Computed values

Within r2SCAN+rVV10, against HSE06's band edges, germanium on the arsenic site (GeAs) in Mg2Sn2As3P (space group No. 5) is found to have a defect's deepest level, from the nearer band edge of 0.72 eV and a dopant acceptor level above the valence-band top of 0.72 eV.